hydroxylated (-111) face of monoclinic-phase HfO2 bearing 2.3 terminal and 2.3 bridging OH groups per square nanometer, F atom (bonded to B) of intact adsorbed BF3, θ = 0.76 nm⁻²
functional: HSE06 ΔSCF on r2SCAN+rVV10 geometries
remark: not checked against measurements
chemical shift ΔEb of the fluorine 1s binding energy relative to fluorine bonded to boron in BF3 vapour: -3.40 eV

amorphous InGaZnO4 (cooled at 270 K/ps), O atom (bonded to 2 In, 1 Ga and 1 Zn at 1.84 to 2.32 Å), defect-free, quenched sample 2
functional: HSE06 on r2SCAN geometries
remark: such values missed their lab check; a learned potential made the glass; the sign means little, as η is near 1
NQCC C_Q for ¹⁷O: 3.65 MHz

SiO2 (amorphous, low density), one Cl2 molecule, lowest-energy solute site in one amorphous cell, centred 3.24 Å from the nearest atom of the solute-free host, minimum solute–host separation r(Cl–O) = 3.18 Å
functional: rev-vdW-DF2 on r2SCAN+rVV10 geometries
remark: not checked against measurements; the glass is a bond-switching model
ΔE_sol (free gas → dissolved state, negative if exothermic): -0.42 eV

amorphous oxide of In and Zn in the atomic ratio 1:2, O atom (bonded to 2 In and 1 Zn; to 3 In and 1 Zn without the defect; 2.12 Å from the defect) at an O vacancy (charge +2; the missing O was bonded to 3 In and 2 Zn; nearest metals Zn at 2.2 Å, In at 2.4 Å, In at 2.4 Å, Zn at 2.4 Å and In at 2.6 Å)
functional: DFT-r2SCAN
remark: such values missed their lab check; a learned potential made the glass
NQCC C_Q for ¹⁷O: 4.43 MHz
electric field gradient asymmetry parameter: 0.59